DFT results

Task: estimate the r2SCAN + spin-orbit coupling result for TaHTe2 (R3m).
Answer: spin splitting of the valence band 12 meV and conduction band spin-splitting energy 110 meV